Compound; System; Method; Remark; Result
tetragonal P4mm BaTiO3 (001) grown on a SrO-terminated SrRuO3(001) bottom electrode and capped with an Au(001) top electrode, in short circuit; 17 cation planes, TiO2-terminated, cubic perovskite SrRuO3 and fcc Au electrodes strained to the film, abrupt single-domain model, P down, planes numbered from the top interface; r2SCAN+rVV10; not checked against measurements; "out-of-plane polar cation–anion displacement δz in cation plane 7 0.14 Å; out-of-plane polar cation–anion displacement δz in cation plane 8 0.12 Å; out-of-plane polar cation–anion displacement δz in cation plane 9 0.14 Å; out-of-plane polar cation–anion displacement δz in cation plane 10 0.12 Å; out-of-plane polar cation–anion displacement δz in cation plane 11 0.14 Å; out-of-plane polar cation–anion displacement δz in cation plane 12 0.12 Å"
a shorted capacitor of wurtzite GaN (0001) between N-ended VN(111) electrodes; 8 cation planes thick, rock-salt VN strained to fit the film, abrupt single-domain model, planes counted from the interface that the polarization points away from; r2SCAN+rVV10; "not checked against measurements; an electrode reconstructed"; "out-of-plane polar cation–anion displacement δz in cation plane 7 0.64 Å; out-of-plane polar cation–anion displacement δz in cation plane 8 0.66 Å"
(0001)-oriented wurtzite Al0.86B0.14N between short-circuited nitrogen-terminated VN(111) electrodes; 8 cation planes thick, ordered alloy (minority cations in zigzag chains), epitaxially strained rock-salt VN, single polar domain, cation planes indexed along the polarization direction; r2SCAN+rVV10; "not checked against measurements; an electrode reconstructed; an interface reacted"; "out-of-plane polar cation–anion displacement δz in cation plane 7 0.56 Å; out-of-plane polar cation–anion displacement δz in cation plane 8 0.58 Å"
w-AlN(0001) capacitor (Al(111) electrodes, shorted, V = 0); 8 cation planes thick, fcc Al strained to fit the film, abrupt single-domain model, polarized from bottom to top, with one N vacancy in the layer of cation plane 2 from the bottom, one per 58 Å², neutral cell, planes counted from the interface that the polarization points away from; r2SCAN+rVV10; "not checked against measurements; an electrode reconstructed"; "out-of-plane polar cation–anion displacement δz in cation plane 7 0.60 Å; out-of-plane polar cation–anion displacement δz in cation plane 8 0.64 Å"